Calculated properties

compound & space group & functional & energy of formation [eV/atom] \\
\hline
Mn8Co10NiPd & I4/mmm, tetragonal & PET-OMat-S (machine-learned potential) & 0.00 \\